Computed values

With HSE, we obtain for interstitial Pt in quartz (silica) in P3₂21, trigonal (charge -1, spin 1/2, about C1 symmetry, nucleus: O with 2 Si at 1.60 to 1.86 Å and 1 Pt at 2.35 Å, 2.35 Å from the atom with the most spin) (remark: this charge is never the stable one) a ¹⁷O HFC principal value A_ii (lowest in magnitude) of -74.4 MHz, an intermediate-magnitude principal value of the ¹⁷O hyperfine tensor of -75.1 MHz, a ¹⁷O principal hyperfine coupling constant (largest in magnitude) of -169 MHz and a core contribution to the ¹⁷O Fermi contact term of 25.3 MHz.

With r2SCAN on r2SCAN+rVV10 geometries, we obtain for a surface O atom (bonded to Ga, and to W of the adsorbate; 0.5 Å below the adsorbate-free surface's top heavy atom) beside the adsorbed product of the step O-H* + WF6 → O-WF5* + HF on amorphous InGaZnO4 with 6.9 OH per nm² (coverage 0.86 per nm²) (remark: one small patch, and a learned potential made the glass; the surface is metastable, as it has a lower form; the product may have lower forms) a Bader charge on O in the ground state of -1.05 e and a q_Bader(O) with the core hole (hole charge included) of -0.67 e.